Relaxed structures from a DFT study of Li at the Σ3 (111)[1-10] symmetric tilt grain boundary in bcc Mo

They can include metastable forms and reference structures, such as a clean host or a free molecule. Learned potentials proposed many of the starting structures, and made any amorphous part.

A periodic cell (1 Li and 127 Mo atoms), relaxed in r2SCAN:
128
Lattice="12.6031 0 0 0 12.6031 0 0 0 12.6031" pbc="T T T"
Li 0 0 0
Mo 3.109 0.001 0
Mo 6.301 0.001 0
Mo 9.493 0 -0.001
Mo 0 3.11 0
Mo 3.15 3.151 -0.001
Mo 6.301 3.15 -0.001
Mo 9.453 3.15 0
Mo 0 6.302 0
Mo 3.15 6.303 -0.001
Mo 6.301 6.302 0
Mo 9.452 6.302 0
Mo -0.001 9.494 0
Mo 3.15 9.454 0
Mo 6.301 9.454 0
Mo 9.453 9.453 0
Mo 1.585 1.586 1.585
Mo 4.728 1.575 1.573
Mo 7.873 1.574 1.574
Mo 11.017 1.587 1.585
Mo 1.573 4.729 1.573
Mo 4.723 4.725 1.574
Mo 7.879 4.724 1.573
Mo 11.03 4.73 1.573
Mo 1.573 7.875 1.573
Mo 4.723 7.88 1.574
Mo 7.879 7.88 1.573
Mo 11.029 7.875 1.573
Mo 1.586 11.018 1.585
Mo 4.729 11.031 1.572
Mo 7.874 11.03 1.573
Mo 11.016 11.017 1.587
Mo -0.001 0.001 3.109
Mo 6.301 0 3.148
Mo 9.452 0 3.15
Mo 3.145 3.146 3.145
Mo 9.457 3.147 3.146
Mo 0 3.151 3.149
Mo 6.301 3.15 3.149
Mo 0 6.302 3.15
Mo 3.149 6.302 3.148
Mo 9.454 6.302 3.149
Mo -0.001 9.454 3.15
Mo 3.145 9.458 3.145
Mo 6.301 9.454 3.149
Mo 9.457 9.458 3.146
Mo 3.15 0.001 3.15
Mo 6.301 6.302 3.155
Mo 1.573 1.574 4.728
Mo 4.723 1.575 4.723
Mo 7.879 1.574 4.723
Mo 11.03 1.574 4.728
Mo 1.574 4.725 4.723
Mo 4.726 4.728 4.726
Mo 7.876 4.727 4.726
Mo 11.028 4.725 4.723
Mo 1.574 7.88 4.723
Mo 4.726 7.877 4.726
Mo 7.876 7.877 4.726
Mo 11.029 7.88 4.723
Mo 1.573 11.03 4.729
Mo 4.723 11.03 4.723
Mo 7.879 11.03 4.723
Mo 11.029 11.03 4.729
Mo 0 0.001 6.301
Mo 3.148 0.001 6.302
Mo 6.301 0.001 6.301
Mo 9.454 0.001 6.301
Mo 0 3.15 6.301
Mo 3.149 3.15 6.301
Mo 6.301 3.157 6.301
Mo 9.453 3.15 6.301
Mo 0 6.302 6.301
Mo 3.156 6.302 6.301
Mo 6.301 6.302 6.301
Mo 9.447 6.302 6.302
Mo 6.302 9.447 6.301
Mo 0 9.454 6.301
Mo 3.149 9.454 6.301
Mo 9.453 9.454 6.301
Mo 1.573 1.574 7.873
Mo 4.723 1.574 7.879
Mo 7.88 1.575 7.88
Mo 11.03 1.574 7.874
Mo 1.574 4.725 7.879
Mo 4.726 4.727 7.877
Mo 7.877 4.727 7.876
Mo 11.028 4.724 7.879
Mo 1.574 7.88 7.879
Mo 4.727 7.877 7.876
Mo 7.877 7.876 7.876
Mo 11.029 7.88 7.879
Mo 1.573 11.03 7.874
Mo 4.723 11.03 7.879
Mo 7.879 11.029 7.879
Mo 11.03 11.03 7.875
Mo 6.301 6.302 9.447
Mo 0 0 9.494
Mo 3.15 0.001 9.453
Mo 6.302 0.001 9.454
Mo 9.453 0.001 9.452
Mo 3.145 3.146 9.457
Mo 9.457 3.146 9.458
Mo 0 3.15 9.453
Mo 6.301 3.15 9.454
Mo -0.001 6.302 9.453
Mo 3.149 6.302 9.453
Mo 9.453 6.302 9.454
Mo -0.001 9.454 9.453
Mo 3.145 9.458 9.457
Mo 6.301 9.454 9.453
Mo 9.457 9.458 9.458
Mo 1.586 1.587 11.016
Mo 4.729 1.574 11.029
Mo 7.874 1.573 11.03
Mo 11.016 1.586 11.018
Mo 1.574 4.73 11.029
Mo 4.723 4.724 11.029
Mo 7.879 4.724 11.028
Mo 11.03 4.729 11.03
Mo 1.573 7.874 11.03
Mo 4.723 7.88 11.029
Mo 7.879 7.879 11.028
Mo 11.029 7.875 11.03
Mo 1.585 11.017 11.017
Mo 4.729 11.03 11.029
Mo 7.874 11.029 11.029
Mo 11.018 11.018 11.018

A periodic cell (1 Li and 128 Mo atoms), relaxed in r2SCAN:
129
Lattice="12.6031 0 0 0 12.6031 0 0 0 12.6031" pbc="T T T"
Mo 6.31 0 0
Mo 9.444 0 0.001
Mo 6.31 3.139 0.001
Mo 9.444 3.139 0.001
Mo 3.211 3.206 0
Mo 12.543 3.206 0.003
Mo 0.007 6.304 0.001
Mo 3.145 6.304 0
Mo 6.303 6.297 0
Mo 9.452 6.296 0.001
Mo 0.006 9.438 0.002
Mo 3.145 9.438 0
Mo 6.303 9.446 0
Mo 9.452 9.445 0.001
Mo 3.212 12.536 -0.001
Mo 12.543 12.535 0.003
Mo 4.713 1.569 1.58
Mo 7.879 1.57 1.576
Mo 11.042 1.569 1.581
Mo 1.577 4.708 1.582
Mo 4.736 4.73 1.578
Mo 7.878 4.721 1.576
Mo 11.019 4.73 1.579
Mo 1.576 7.871 1.576
Mo 4.728 7.871 1.576
Mo 7.878 7.871 1.57
Mo 11.028 7.871 1.575
Mo 1.577 11.035 1.581
Mo 4.737 11.012 1.578
Mo 7.878 11.021 1.575
Mo 11.02 11.013 1.578
Mo 1.577 1.573 2.026
Mo 6.309 3.145 3.149
Mo 3.153 6.303 3.15
Mo 3.152 9.441 3.149
Mo 6.309 12.598 3.15
Mo 9.446 12.597 3.15
Mo 9.447 3.145 3.15
Mo 3.192 3.184 3.203
Mo 12.564 3.185 3.207
Mo 0.001 6.302 3.151
Mo 6.304 6.297 3.15
Mo 9.452 6.297 3.151
Mo 0.001 9.44 3.15
Mo 6.303 9.446 3.151
Mo 9.452 9.445 3.151
Mo 3.191 12.558 3.204
Mo 12.564 12.558 3.204
Mo 4.74 1.57 4.739
Mo 7.877 1.57 4.725
Mo 11.014 1.57 4.739
Mo 1.576 4.735 4.74
Mo 4.74 4.734 4.727
Mo 7.878 4.722 4.726
Mo 11.016 4.733 4.727
Mo 1.576 7.871 4.726
Mo 4.728 7.872 4.726
Mo 7.878 7.871 4.725
Mo 11.026 7.871 4.725
Mo 1.577 11.008 4.739
Mo 4.74 11.01 4.726
Mo 7.878 11.02 4.726
Mo 11.016 11.009 4.727
Mo 1.576 1.57 4.799
Mo 6.31 3.149 6.301
Mo 9.444 3.149 6.303
Mo 3.166 3.159 6.301
Mo 12.589 3.159 6.303
Mo 3.156 6.303 6.302
Mo 6.304 6.298 6.302
Mo 9.451 6.298 6.302
Mo 12.6 6.304 6.303
Mo 3.155 9.438 6.302
Mo 6.304 9.444 6.302
Mo 9.451 9.444 6.302
Mo 12.599 9.439 6.302
Mo 3.166 12.583 6.301
Mo 6.311 12.593 6.301
Mo 9.445 12.593 6.303
Mo 12.589 12.584 6.303
Mo 1.576 1.569 7.804
Mo 4.741 1.569 7.865
Mo 7.878 1.569 7.879
Mo 11.014 1.569 7.865
Mo 1.575 4.734 7.865
Mo 4.739 4.733 7.877
Mo 7.877 4.722 7.878
Mo 11.015 4.732 7.878
Mo 1.576 7.871 7.878
Mo 4.729 7.871 7.88
Mo 7.877 7.871 7.879
Mo 11.027 7.87 7.878
Mo 1.575 11.007 7.864
Mo 4.739 11.009 7.877
Mo 7.877 11.02 7.878
Mo 11.015 11.008 7.877
Mo 3.192 3.185 9.399
Mo 12.563 3.184 9.4
Mo 3.191 12.556 9.397
Mo 12.563 12.557 9.401
Mo 6.309 3.145 9.454
Mo 9.445 3.144 9.455
Mo 0 6.301 9.455
Mo 3.151 6.302 9.454
Mo 6.303 6.297 9.454
Mo 9.451 6.296 9.454
Mo -0.001 9.439 9.455
Mo 3.15 9.44 9.454
Mo 6.303 9.445 9.453
Mo 9.451 9.445 9.454
Mo 6.308 12.597 9.454
Mo 9.446 12.597 9.455
Mo 1.576 1.567 10.572
Mo 4.712 1.57 11.023
Mo 7.876 1.569 11.029
Mo 11.042 1.57 11.024
Mo 1.575 4.707 11.024
Mo 4.735 4.729 11.026
Mo 7.876 4.721 11.029
Mo 11.018 4.731 11.026
Mo 1.576 7.871 11.028
Mo 4.726 7.871 11.029
Mo 7.877 7.871 11.034
Mo 11.027 7.871 11.028
Mo 1.575 11.034 11.023
Mo 4.736 11.012 11.026
Mo 7.877 11.021 11.028
Mo 11.018 11.012 11.026
Li 1.575 1.569 12.6

A periodic cell (1 Li and 120 Mo atoms), relaxed in r2SCAN with the first 20 atoms held:
121
Lattice="8.9117 0 0 4.4559 7.7178 0 0 0 27.8113" pbc="T T T"
Mo 3.343 1.931 0.007
Mo 7.799 1.931 0.007
Mo 5.571 5.79 0.007
Mo 10.027 5.79 0.007
Mo 1.059 0.777 1.217
Mo 5.514 0.777 1.217
Mo 3.287 4.636 1.217
Mo 7.742 4.636 1.217
Mo 5.517 3.34 1.918
Mo 9.973 3.34 1.918
Mo 7.745 7.199 1.918
Mo 12.201 7.199 1.918
Mo 5.622 3.091 25.906
Mo 10.078 3.091 25.906
Mo 7.85 6.95 25.906
Mo 12.306 6.95 25.906
Mo 1.17 0.511 26.603
Mo 5.626 0.511 26.603
Mo 3.398 4.37 26.603
Mo 7.854 4.37 26.603
Mo 3.287 2.06 2.846
Mo 7.743 2.06 2.846
Mo 5.515 5.919 2.846
Mo 9.971 5.918 2.842
Mo 1.065 0.764 3.782
Mo 5.521 0.764 3.78
Mo 3.293 4.622 3.78
Mo 7.749 4.622 3.78
Mo 5.519 3.341 4.66
Mo 9.975 3.344 4.656
Mo 7.75 7.198 4.655
Mo 12.2 7.198 4.655
Mo 3.294 2.05 5.56
Mo 7.747 2.05 5.56
Mo 5.52 5.906 5.56
Mo 9.976 5.907 5.56
Mo 1.067 0.76 6.462
Mo 5.523 0.761 6.478
Mo 3.296 4.619 6.478
Mo 7.749 4.619 6.478
Mo 5.525 3.331 7.384
Mo 9.98 3.334 7.381
Mo 7.754 7.19 7.38
Mo 12.207 7.19 7.38
Mo 3.3 2.047 8.293
Mo 7.751 2.046 8.293
Mo 5.525 5.899 8.295
Mo 9.982 5.901 8.29
Mo 5.527 0.749 9.204
Mo 1.07 0.755 9.165
Mo 3.296 4.612 9.206
Mo 7.758 4.612 9.206
Mo 5.53 3.316 10.094
Mo 9.986 3.344 10.081
Mo 7.78 7.163 10.071
Mo 12.191 7.163 10.075
Mo 3.317 2.045 11.008
Mo 7.743 2.044 11.008
Mo 5.529 5.871 11.009
Mo 9.989 5.885 11.038
Mo 1.076 0.741 11.699
Mo 5.535 0.738 11.955
Mo 3.31 4.591 11.965
Mo 7.759 4.591 11.962
Mo 5.535 3.3 12.685
Mo 9.99 3.284 12.701
Mo 7.76 7.168 12.661
Mo 12.227 7.173 12.677
Li 1.112 0.638 13.91
Mo 3.361 1.94 13.913
Mo 7.782 1.943 13.909
Mo 5.574 5.763 13.919
Mo 10.028 5.788 13.914
Mo 5.61 3.126 15.136
Mo 7.822 6.992 15.123
Mo 12.309 6.987 15.138
Mo 10.07 3.12 15.164
Mo 5.612 0.555 15.857
Mo 3.389 4.409 15.868
Mo 7.837 4.409 15.862
Mo 1.16 0.545 16.122
Mo 3.407 1.835 16.815
Mo 7.827 1.837 16.814
Mo 5.618 5.669 16.815
Mo 10.071 5.693 16.785
Mo 5.617 3.115 17.728
Mo 7.868 6.96 17.742
Mo 12.278 6.961 17.746
Mo 10.072 3.14 17.752
Mo 5.62 0.532 18.617
Mo 3.389 4.396 18.618
Mo 7.851 4.396 18.617
Mo 1.165 0.533 18.657
Mo 3.397 1.821 19.529
Mo 7.845 1.822 19.528
Mo 5.621 5.675 19.528
Mo 10.076 5.68 19.532
Mo 5.621 3.102 20.438
Mo 10.077 3.103 20.443
Mo 7.851 6.96 20.441
Mo 12.304 6.96 20.441
Mo 5.623 0.526 21.343
Mo 3.396 4.383 21.344
Mo 7.849 4.383 21.344
Mo 1.167 0.525 21.359
Mo 3.398 1.805 22.261
Mo 7.85 1.805 22.261
Mo 5.624 5.662 22.262
Mo 10.08 5.664 22.262
Mo 5.625 3.089 23.163
Mo 10.081 3.093 23.167
Mo 7.855 6.947 23.167
Mo 12.306 6.946 23.167
Mo 1.167 0.522 24.041
Mo 5.623 0.523 24.043
Mo 3.395 4.381 24.043
Mo 7.851 4.381 24.043
Mo 3.398 1.797 24.976
Mo 7.854 1.796 24.976
Mo 5.626 5.655 24.977
Mo 10.082 5.655 24.98

A periodic cell (1 Li and 119 Mo atoms), relaxed in r2SCAN with the first 20 atoms held:
120
Lattice="8.9117 0 0 4.4559 7.7178 0 0 0 27.8113" pbc="T T T"
Mo 3.343 1.931 0.007
Mo 7.799 1.931 0.007
Mo 5.571 5.79 0.007
Mo 10.027 5.79 0.007
Mo 1.059 0.777 1.217
Mo 5.514 0.777 1.217
Mo 3.287 4.636 1.217
Mo 7.742 4.636 1.217
Mo 5.517 3.34 1.918
Mo 9.973 3.34 1.918
Mo 7.745 7.199 1.918
Mo 12.201 7.199 1.918
Mo 5.622 3.091 25.906
Mo 10.078 3.091 25.906
Mo 7.85 6.95 25.906
Mo 12.306 6.95 25.906
Mo 1.17 0.511 26.603
Mo 5.626 0.511 26.603
Mo 3.398 4.37 26.603
Mo 7.854 4.37 26.603
Mo 3.286 2.063 2.86
Mo 7.742 2.063 2.86
Mo 5.513 5.922 2.86
Mo 9.97 5.922 2.86
Mo 1.063 0.769 3.791
Mo 5.518 0.769 3.792
Mo 3.29 4.629 3.793
Mo 7.747 4.629 3.793
Mo 5.516 3.349 4.681
Mo 9.971 3.349 4.682
Mo 7.744 7.208 4.683
Mo 12.199 7.208 4.683
Mo 3.288 2.059 5.585
Mo 7.744 2.059 5.585
Mo 5.516 5.919 5.586
Mo 9.972 5.918 5.588
Mo 1.061 0.774 6.507
Mo 5.517 0.774 6.507
Mo 3.289 4.631 6.506
Mo 7.744 4.631 6.507
Mo 5.517 3.346 7.414
Mo 9.973 3.345 7.415
Mo 7.744 7.206 7.415
Mo 12.202 7.206 7.415
Mo 3.289 2.061 8.333
Mo 7.746 2.061 8.332
Mo 5.518 5.921 8.332
Mo 9.974 5.921 8.33
Mo 1.062 0.774 9.244
Mo 5.518 0.771 9.242
Mo 3.288 4.634 9.243
Mo 7.747 4.634 9.242
Mo 5.522 3.336 10.116
Mo 9.976 3.34 10.129
Mo 7.751 7.196 10.131
Mo 12.202 7.196 10.132
Mo 3.292 2.059 11.066
Mo 7.747 2.06 11.065
Mo 5.52 5.922 11.064
Mo 9.975 5.922 11.082
Mo 1.066 0.769 12.006
Mo 5.522 0.765 12.003
Mo 3.297 4.622 11.99
Mo 7.75 4.623 11.993
Mo 5.521 3.349 12.667
Mo 9.976 3.333 12.697
Mo 7.742 7.201 12.695
Mo 12.213 7.203 12.697
Mo 10.03 5.786 13.947
Mo 3.344 1.935 13.97
Mo 7.797 1.935 13.964
Mo 5.57 5.783 13.967
Mo 5.62 3.087 15.088
Mo 10.076 3.127 15.116
Mo 7.888 6.931 15.114
Mo 12.27 6.935 15.117
Li 1.167 0.522 15.681
Mo 5.62 0.525 15.87
Mo 3.387 4.39 15.861
Mo 7.851 4.387 15.862
Mo 3.411 1.812 16.756
Mo 7.833 1.815 16.758
Mo 5.625 5.651 16.753
Mo 10.082 5.657 16.773
Mo 5.623 3.097 17.706
Mo 10.078 3.054 17.685
Mo 7.821 6.969 17.693
Mo 12.339 6.972 17.691
Mo 1.171 0.515 18.603
Mo 5.626 0.51 18.588
Mo 3.394 4.377 18.589
Mo 7.859 4.378 18.589
Mo 3.404 1.807 19.49
Mo 7.848 1.807 19.49
Mo 5.626 5.654 19.49
Mo 10.083 5.659 19.477
Mo 5.626 3.088 20.407
Mo 10.082 3.092 20.412
Mo 7.859 6.944 20.412
Mo 12.305 6.944 20.412
Mo 1.172 0.512 21.297
Mo 5.626 0.508 21.316
Mo 3.395 4.374 21.317
Mo 7.858 4.375 21.317
Mo 3.401 1.797 22.232
Mo 7.854 1.796 22.232
Mo 5.627 5.654 22.233
Mo 10.083 5.655 22.24
Mo 5.627 3.082 23.139
Mo 10.083 3.076 23.137
Mo 7.851 6.944 23.138
Mo 12.316 6.944 23.137
Mo 1.169 0.517 24.034
Mo 5.625 0.517 24.03
Mo 3.397 4.376 24.031
Mo 7.853 4.375 24.031
Mo 3.4 1.794 24.963
Mo 7.854 1.794 24.963
Mo 5.627 5.651 24.963
Mo 10.084 5.652 24.957

A periodic cell (1 Li and 119 Mo atoms), relaxed in r2SCAN with the first 20 atoms held:
120
Lattice="8.9117 0 0 4.4559 7.7178 0 0 0 27.8113" pbc="T T T"
Mo 3.343 1.931 0.007
Mo 7.799 1.931 0.007
Mo 5.571 5.79 0.007
Mo 10.027 5.79 0.007
Mo 1.059 0.777 1.217
Mo 5.514 0.777 1.217
Mo 3.287 4.636 1.217
Mo 7.742 4.636 1.217
Mo 5.517 3.34 1.918
Mo 9.973 3.34 1.918
Mo 7.745 7.199 1.918
Mo 12.201 7.199 1.918
Mo 5.622 3.091 25.906
Mo 10.078 3.091 25.906
Mo 7.85 6.95 25.906
Mo 12.306 6.95 25.906
Mo 1.17 0.511 26.603
Mo 5.626 0.511 26.603
Mo 3.398 4.37 26.603
Mo 7.854 4.37 26.603
Mo 3.287 2.064 2.859
Mo 7.74 2.064 2.859
Mo 5.513 5.922 2.859
Mo 9.969 5.922 2.865
Mo 1.061 0.77 3.789
Mo 5.517 0.769 3.792
Mo 3.289 4.628 3.792
Mo 7.745 4.629 3.792
Mo 5.514 3.349 4.683
Mo 9.97 3.343 4.684
Mo 7.737 7.211 4.685
Mo 12.203 7.211 4.685
Mo 3.287 2.06 5.59
Mo 7.74 2.06 5.59
Mo 5.514 5.918 5.588
Mo 9.97 5.918 5.582
Mo 1.057 0.775 6.524
Mo 5.515 0.769 6.505
Mo 3.282 4.634 6.506
Mo 7.747 4.634 6.505
Mo 5.515 3.346 7.415
Mo 9.971 3.351 7.41
Mo 7.746 7.202 7.411
Mo 12.194 7.201 7.411
Mo 3.294 2.064 8.332
Mo 7.734 2.064 8.332
Mo 5.515 5.913 8.33
Mo 9.968 5.924 8.345
Mo 1.058 0.774 9.22
Mo 5.514 0.768 9.235
Mo 3.28 4.633 9.235
Mo 7.747 4.633 9.234
Mo 5.517 3.338 10.116
Mo 9.971 3.307 10.128
Mo 7.707 7.216 10.137
Mo 12.235 7.215 10.133
Mo 3.298 2.065 11.067
Mo 7.732 2.064 11.069
Mo 5.514 5.893 11.065
Mo 9.967 5.921 11.051
Mo 5.519 0.751 11.961
Mo 3.288 4.62 11.954
Mo 7.749 4.619 11.96
Li 1.059 0.766 12.143
Mo 5.51 3.337 12.731
Mo 9.972 3.382 12.709
Mo 7.769 7.177 12.703
Mo 12.167 7.173 12.703
Mo 3.344 1.93 13.855
Mo 7.795 1.931 13.862
Mo 5.573 5.783 13.86
Mo 10.026 5.793 13.88
Mo 10.083 3.088 15.127
Mo 7.849 6.955 15.122
Mo 12.321 6.957 15.122
Mo 5.635 3.086 15.152
Mo 1.175 0.522 15.817
Mo 5.627 0.527 15.833
Mo 3.4 4.383 15.821
Mo 7.854 4.383 15.828
Mo 10.088 5.663 16.74
Mo 3.402 1.805 16.756
Mo 7.86 1.803 16.76
Mo 5.63 5.662 16.757
Mo 5.626 3.097 17.706
Mo 10.082 3.099 17.692
Mo 7.856 6.953 17.692
Mo 12.309 6.953 17.691
Mo 1.175 0.516 18.578
Mo 5.63 0.514 18.579
Mo 3.401 4.375 18.581
Mo 7.86 4.376 18.581
Mo 3.401 1.804 19.489
Mo 7.858 1.804 19.489
Mo 5.629 5.664 19.49
Mo 10.086 5.663 19.491
Mo 5.629 3.088 20.408
Mo 10.084 3.086 20.407
Mo 7.856 6.948 20.407
Mo 12.313 6.948 20.407
Mo 1.173 0.513 21.314
Mo 5.628 0.514 21.315
Mo 3.401 4.372 21.315
Mo 7.856 4.373 21.315
Mo 3.4 1.796 22.236
Mo 7.857 1.796 22.236
Mo 5.628 5.655 22.236
Mo 10.085 5.655 22.234
Mo 5.629 3.082 23.14
Mo 10.085 3.083 23.139
Mo 7.857 6.941 23.14
Mo 12.312 6.941 23.14
Mo 1.17 0.518 24.031
Mo 5.626 0.517 24.03
Mo 3.397 4.377 24.03
Mo 7.854 4.377 24.03
Mo 3.4 1.794 24.962
Mo 7.856 1.794 24.962
Mo 5.628 5.653 24.962
Mo 10.083 5.653 24.963

A periodic cell (1 Li and 119 Mo atoms), relaxed in r2SCAN with the first 20 atoms held:
120
Lattice="8.9117 0 0 4.4559 7.7178 0 0 0 27.8113" pbc="T T T"
Mo 3.343 1.931 0.007
Mo 7.799 1.931 0.007
Mo 5.571 5.79 0.007
Mo 10.027 5.79 0.007
Mo 1.059 0.777 1.217
Mo 5.514 0.777 1.217
Mo 3.287 4.636 1.217
Mo 7.742 4.636 1.217
Mo 5.517 3.34 1.918
Mo 9.973 3.34 1.918
Mo 7.745 7.199 1.918
Mo 12.201 7.199 1.918
Mo 5.622 3.091 25.906
Mo 10.078 3.091 25.906
Mo 7.85 6.95 25.906
Mo 12.306 6.95 25.906
Mo 1.17 0.511 26.603
Mo 5.626 0.511 26.603
Mo 3.398 4.37 26.603
Mo 7.854 4.37 26.603
Mo 3.284 2.066 2.865
Mo 7.741 2.065 2.865
Mo 5.512 5.926 2.865
Mo 9.968 5.925 2.868
Mo 1.06 0.774 3.8
Mo 5.516 0.772 3.797
Mo 3.287 4.634 3.796
Mo 7.745 4.634 3.796
Mo 5.513 3.354 4.69
Mo 9.969 3.356 4.697
Mo 7.74 7.213 4.697
Mo 12.197 7.213 4.696
Mo 3.287 2.069 5.599
Mo 7.737 2.07 5.599
Mo 5.512 5.922 5.601
Mo 9.968 5.926 5.601
Mo 1.056 0.783 6.52
Mo 5.512 0.781 6.524
Mo 3.283 4.642 6.524
Mo 7.741 4.642 6.524
Mo 5.512 3.355 7.432
Mo 9.967 3.353 7.432
Mo 7.738 7.218 7.43
Mo 12.198 7.219 7.431
Mo 5.512 5.938 8.35
Mo 3.278 2.069 8.351
Mo 7.745 2.07 8.352
Mo 9.967 5.932 8.366
Mo 1.056 0.786 9.277
Mo 5.509 0.785 9.257
Mo 3.282 4.648 9.255
Mo 7.738 4.649 9.256
Mo 5.513 3.356 10.097
Mo 7.73 7.214 10.149
Mo 12.208 7.213 10.149
Mo 9.969 3.345 10.152
Mo 3.321 2.101 11.106
Mo 7.704 2.098 11.1
Mo 5.509 5.881 11.118
Mo 9.966 5.931 11.071
Mo 1.061 0.777 12.043
Mo 5.511 0.794 12.044
Mo 3.307 4.638 12.07
Mo 7.718 4.639 12.069
Li 5.516 3.33 12.535
Mo 9.965 3.373 12.697
Mo 7.753 7.214 12.697
Mo 12.178 7.215 12.697
Mo 3.344 1.921 13.934
Mo 7.814 1.914 13.931
Mo 5.572 5.769 13.949
Mo 10.024 5.792 13.93
Mo 5.616 3.106 14.901
Mo 10.093 3.063 15.105
Mo 7.834 6.923 15.105
Mo 12.338 6.915 15.102
Mo 5.628 0.535 15.74
Mo 1.169 0.512 15.835
Mo 3.408 4.357 15.796
Mo 7.839 4.353 15.775
Mo 3.418 1.79 16.727
Mo 7.839 1.793 16.719
Mo 5.63 5.632 16.743
Mo 10.086 5.647 16.746
Mo 5.626 3.078 17.615
Mo 10.08 3.084 17.68
Mo 7.858 6.941 17.672
Mo 12.305 6.943 17.675
Mo 1.172 0.506 18.565
Mo 5.631 0.509 18.562
Mo 3.406 4.355 18.565
Mo 7.853 4.354 18.563
Mo 3.408 1.796 19.462
Mo 7.848 1.797 19.461
Mo 5.628 5.643 19.462
Mo 10.084 5.652 19.466
Mo 5.628 3.078 20.388
Mo 10.084 3.078 20.393
Mo 7.855 6.936 20.39
Mo 12.312 6.935 20.391
Mo 1.172 0.504 21.299
Mo 5.627 0.504 21.297
Mo 3.399 4.365 21.299
Mo 7.856 4.365 21.298
Mo 3.401 1.789 22.223
Mo 7.855 1.789 22.222
Mo 5.628 5.648 22.224
Mo 10.084 5.649 22.223
Mo 5.628 3.077 23.125
Mo 10.084 3.077 23.128
Mo 7.856 6.937 23.127
Mo 12.311 6.937 23.128
Mo 1.169 0.514 24.024
Mo 5.625 0.514 24.026
Mo 3.398 4.372 24.025
Mo 7.853 4.372 24.026
Mo 3.4 1.792 24.955
Mo 7.855 1.792 24.955
Mo 5.627 5.65 24.954
Mo 10.083 5.651 24.956

A periodic cell (1 Li and 119 Mo atoms), relaxed in r2SCAN with the first 20 atoms held:
120
Lattice="8.9117 0 0 4.4559 7.7178 0 0 0 27.8113" pbc="T T T"
Mo 3.343 1.931 0.007
Mo 7.799 1.931 0.007
Mo 5.571 5.79 0.007
Mo 10.027 5.79 0.007
Mo 1.059 0.777 1.217
Mo 5.514 0.777 1.217
Mo 3.287 4.636 1.217
Mo 7.742 4.636 1.217
Mo 5.517 3.34 1.918
Mo 9.973 3.34 1.918
Mo 7.745 7.199 1.918
Mo 12.201 7.199 1.918
Mo 5.622 3.091 25.906
Mo 10.078 3.091 25.906
Mo 7.85 6.95 25.906
Mo 12.306 6.95 25.906
Mo 1.17 0.511 26.603
Mo 5.626 0.511 26.603
Mo 3.398 4.37 26.603
Mo 7.854 4.37 26.603
Mo 3.285 2.065 2.868
Mo 7.739 2.065 2.867
Mo 5.512 5.924 2.868
Mo 9.968 5.923 2.867
Mo 1.06 0.772 3.798
Mo 5.515 0.773 3.797
Mo 3.288 4.631 3.796
Mo 7.743 4.631 3.797
Mo 5.512 3.352 4.698
Mo 9.968 3.352 4.696
Mo 7.74 7.21 4.695
Mo 12.196 7.211 4.695
Mo 3.283 2.064 5.599
Mo 7.739 2.064 5.598
Mo 5.511 5.922 5.6
Mo 9.968 5.923 5.599
Mo 1.056 0.778 6.523
Mo 5.511 0.776 6.523
Mo 3.282 4.636 6.524
Mo 7.74 4.636 6.524
Mo 5.511 3.351 7.434
Mo 9.966 3.352 7.431
Mo 7.739 7.211 7.429
Mo 12.195 7.211 7.431
Mo 3.289 2.072 8.36
Mo 7.732 2.071 8.36
Mo 5.51 5.917 8.359
Mo 9.966 5.926 8.356
Mo 1.055 0.778 9.257
Mo 5.507 0.789 9.256
Mo 3.288 4.638 9.261
Mo 7.729 4.64 9.259
Mo 9.969 3.349 10.149
Mo 7.739 7.2 10.144
Mo 12.196 7.199 10.147
Mo 5.512 3.347 10.207
Mo 3.293 2.08 11.091
Mo 7.725 2.077 11.081
Mo 5.507 5.908 11.106
Mo 9.965 5.929 11.074
Mo 1.059 0.771 11.99
Mo 5.51 0.786 12.023
Mo 3.309 4.62 12.076
Mo 7.72 4.626 12.057
Mo 9.953 3.339 12.712
Mo 7.736 7.229 12.715
Mo 12.19 7.24 12.718
Mo 5.522 3.319 12.921
Mo 3.34 1.934 13.888
Mo 7.785 1.938 13.877
Mo 5.565 5.809 13.895
Mo 10.026 5.782 13.893
Mo 10.091 3.087 15.123
Mo 7.867 6.921 15.124
Mo 12.306 6.918 15.125
Li 5.616 3.089 15.289
Mo 1.172 0.513 15.779
Mo 5.636 0.52 15.752
Mo 7.845 4.346 15.759
Mo 3.413 4.355 15.776
Mo 3.447 1.807 16.714
Mo 7.814 1.811 16.706
Mo 5.633 5.606 16.724
Mo 10.087 5.649 16.751
Mo 5.63 3.077 17.726
Mo 10.082 3.071 17.673
Mo 7.848 6.944 17.671
Mo 12.32 6.947 17.673
Mo 1.175 0.506 18.546
Mo 5.633 0.501 18.567
Mo 3.4 4.359 18.567
Mo 7.863 4.358 18.567
Mo 3.397 1.789 19.472
Mo 7.864 1.789 19.473
Mo 10.086 5.65 19.456
Mo 5.63 5.655 19.47
Mo 5.629 3.078 20.39
Mo 10.086 3.074 20.393
Mo 7.853 6.938 20.39
Mo 12.318 6.937 20.391
Mo 1.174 0.503 21.303
Mo 5.629 0.504 21.298
Mo 3.4 4.366 21.298
Mo 7.859 4.366 21.298
Mo 3.405 1.791 22.222
Mo 7.854 1.791 22.221
Mo 5.629 5.645 22.223
Mo 10.085 5.649 22.22
Mo 5.629 3.077 23.133
Mo 10.085 3.077 23.125
Mo 7.857 6.936 23.126
Mo 12.312 6.936 23.126
Mo 1.17 0.514 24.023
Mo 5.626 0.512 24.026
Mo 3.396 4.373 24.026
Mo 7.855 4.373 24.027
Mo 3.4 1.791 24.958
Mo 7.856 1.791 24.958
Mo 10.084 5.65 24.955
Mo 5.628 5.652 24.957
